compound & symmetry & method & result \\
\hline
SrBi2SiO6 & P21/c & r2SCAN & ΔH$_f$ -2.26 eV per atom \\
anti-PbCl2-type Cs$_2$Se & - & r2SCAN & bulk modulus K 13 GPa \\